1. BaBi$_2$O$_4$ (space group No. 12), Co interstitial: the study of a defect (r2SCAN+rVV10, against HSE06's band edges) mid-gap defect formation energy in the most favourable chemical-potential limit 0.86 eV, energy to form the interstitial from its elemental reservoir at a mid-gap Fermi level 0.63 eV
2. Ag2HgSiSe4 (space group I-42m), interstitial Co: the study of a defect (r2SCAN+rVV10, against HSE06's band edges) mid-gap defect formation energy in the most favourable chemical-potential limit 0.96 eV, energy to form the interstitial from its elemental reservoir at a mid-gap Fermi level 0.66 eV
3. MgSnAsP (space group No. 24), Ga replacing Sn: the study of a defect (r2SCAN+rVV10, against HSE06's band edges) mid-gap defect formation energy in the most favourable chemical-potential limit 0.72 eV
4. ZrSnO4 (space group Cmmm), Te on Sn's site: the study of a defect (r2SCAN, against HSE06's band edges) mid-gap defect formation energy in the most favourable chemical-potential limit -0.38 eV
5. ZnAlPS (space group No. 160), Sn replacing S: the study of a defect (r2SCAN, against HSE06's band edges) mid-gap defect formation energy in the most favourable chemical-potential limit 2.81 eV
6. ordered Zr$_{0.75}$Ti$_{0.25}$O$_2$ (space group No. 121), Mg interstitial: the study of a defect (r2SCAN, against HSE06's band edges) mid-gap defect formation energy in the most favourable chemical-potential limit 0.78 eV, energy to form the interstitial from its elemental reservoir at a mid-gap Fermi level -1.51 eV
7. indium(II) sulfide (space group No. 139), Ni interstitial: the study of a defect (r2SCAN, against HSE06's band edges) mid-gap defect formation energy in the most favourable chemical-potential limit 0.91 eV, energy to form the interstitial from its elemental reservoir at a mid-gap Fermi level 0.54 eV
8. bismuth oxysulphide (space group No. 58), Ga interstitial: the study of a defect (r2SCAN, against HSE06's band edges) mid-gap defect formation energy in the most favourable chemical-potential limit 0.90 eV, energy to form the interstitial from its elemental reservoir at a mid-gap Fermi level -0.96 eV
9. CsK$_2$Au$_3$Sb$_2$ (space group No. 166), O interstitial: the study of a defect (r2SCAN+rVV10, against HSE06's band edges) mid-gap defect formation energy in the most favourable chemical-potential limit 0.90 eV, energy to form the interstitial from its elemental reservoir at a mid-gap Fermi level -1.79 eV
10. Cu$_2$ZnSnTe$_2$Se$_2$ (space group No. 5), Li interstitial: the study of a defect (r2SCAN+rVV10, against HSE06's band edges) mid-gap defect formation energy in the most favourable chemical-potential limit 0.81 eV, energy to form the interstitial from its elemental reservoir at a mid-gap Fermi level -1.05 eV
11. dysprosium orthoniobate (space group No. 88), Li interstitial: the study of a defect (r2SCAN, against HSE06's band edges) mid-gap defect formation energy in the most favourable chemical-potential limit -0.15 eV, energy to form the interstitial from its elemental reservoir at a mid-gap Fermi level -1.47 eV
12. bismuth orthoniobate (space group No. 2), Zn interstitial: the study of a defect (r2SCAN, against HSE06's band edges) mid-gap defect formation energy in the most favourable chemical-potential limit 1.20 eV, energy to form the interstitial from its elemental reservoir at a mid-gap Fermi level 0.25 eV
13. Ruddlesden–Popper Sr$_4$Ti$_3$O$_{10}$, Y replacing Ti: the study of a defect (r2SCAN, against HSE06's band edges) mid-gap defect formation energy in the most favourable chemical-potential limit 1.59 eV
14. In$_2$AlP$_3$ (space group No. 119), Ni replacing Al: the study of a defect (r2SCAN, against HSE06's band edges) mid-gap defect formation energy in the most favourable chemical-potential limit 1.50 eV, formation energy of the defect on its preferred site (Fermi level at midgap, most favourable chemical potentials) 1.50 eV
15. Bi2O2Te (space group I4/mmm), interstitial H: the study of a defect (r2SCAN, against HSE06's band edges) mid-gap defect formation energy in the most favourable chemical-potential limit 1.14 eV
16. AgBSe$_2$ (space group No. 122), As replacing Se: the study of a defect (r2SCAN, against HSE06's band edges) mid-gap defect formation energy in the most favourable chemical-potential limit 0.98 eV